HgBe4TeSe3 [Cm] by DFT-r2SCAN → E$_{form}$ -0.7 eV atom⁻¹